Simulation summary

amorphous HfO2 with 6.7 OH per nm², As atom (bonded to 3 H, and to Hf of the surface) of intact adsorbed AsH3, coverage 0.84 per nm² by PBEsol ΔSCF on r2SCAN+rVV10 geometries (remark: its lab check passed, but had no case like this; one small patch, and a learned potential made the glass; its calibration, in a metal, may not carry over) => binding energy Eb of the arsenic 3d5/2 level with respect to the vacuum level of the surface without adsorbates (calibrated to one measured line) 47.62 eV
one Ta atom on free-standing monolayer 1H-WS2 with two neighbouring empty S columns, where it lands by r2SCAN+rVV10 => atoms-in-molecules (AIM) charge on Ta 0.86 e, Hirshfeld atomic spin moment, Ta 0.03 μB, net spin moment 1 μB, d_min(Ta–W) 2.54 Å, d_min(Ta–S) 2.56 Å
gas-phase ion-pair formation e⁻ + Mo(NtBu)2Cl2 → Mo(NtBu)2Cl⁺ + Cl⁻ + e⁻ by PBE0-D3(BJ)//ωB97X-D3(BJ) (remark: not checked against measurements) => minimum energy thermochemically required for the reaction at 0 K 7.92 eV
ZrO₂:Ge (6.25 cat%) in the monoclinic P21/c phase, polar-phase (001) in-plane lattice, ε∥ = +3%, this phase in its lowest-energy epitaxial orientation, single quasirandom Zr₃₀Ge₂O₆₄ supercell by LDA (remark: not checked against measurements) => one third of the trace of the static dielectric tensor at fixed strain 20.0, εr,⊥ (static, clamped), long axis and twofold axis in the film's plane 21.8, ⟨ε∞⟩ 5.24, ε_min^S (static, smallest principal value) 17.4, intermediate principal static κ at fixed strain 20.7, largest eigenvalue of the static dielectric tensor at fixed strain 21.8
CH₃C(CH)C(CH₂)(CH₃)O* + O* → CH₃C(C)C(CH₂)(CH₃)O* + OH* step on the (0001) surface of Ru by harmonic transition-state theory on RPBE//rev-vdW-DF2 => log10 of the site-normalized forward rate constant in s⁻¹ at unit coverages, 200 °C 0.1, log10 of the site-normalized forward rate constant in s⁻¹ at unit coverages, 300 °C 2.5, log10 of the site-normalized forward rate constant in s⁻¹ at unit coverages, 400 °C 4.1, log10(k_rev/s⁻¹) at 300 °C, per site at unit coverages 3.1
Mo₅Si₃ (I4/mcm), no deviation from stoichiometry by r2SCAN + transition-state theory with r2SCAN vibrations (remark: this method missed its lab check on diffusion in compounds; a lower path may exist) => Arrhenius activation energy of the basal-plane mass-transport diffusion coefficient of Si (not the tracer coefficient) at 300 °C 5.64 eV, lg(D⊥c/(cm²/s)) of Si, net-transport non-tracer diffusivity, T = 100 °C -75.6, lg(D⊥c/(cm²/s)) of Si, net-transport non-tracer diffusivity, T = 300 °C -49.0, lg(D⊥c/(cm²/s)) of Si, net-transport non-tracer diffusivity, T = 400 °C -41.7, frequency factor D0 for net silicon transport perpendicular to the c axis (not tracer diffusion) 4 cm²/s, activation volume for net-transport (non-tracer) diffusion of Si in the basal plane 1.35 atomic volumes
Ru(EtCp)2 adsorbed on bare Rh(111), undissociated, 1.01 molecules/nm² by rev-vdW-DF2 (remark: the same calculation in r2SCAN+rVV10 missed its lab check; partly dissociated, with a bond stretched by over 18%) => adsorption energy, negative when adsorption is favourable -1.75 eV
gas-phase reaction ZrEtCl3 → ZrHCl3 + C2H4 by r2SCAN-D4//PBE0-D3(BJ) (remark: not checked against measurements) => reaction enthalpy at 298 K 150.2 kJ mol⁻¹